1. HfVSi (P4/nmm), compare: elements: RPBE Eg (RPBE) 0.00 eV
2. AuNb (Cmme), compare: elements: RPBE Eg (RPBE) 0.00 eV
3. ZnTa4B (P4/mcc), compare: mixture: RPBE Eg (RPBE) 0.00 eV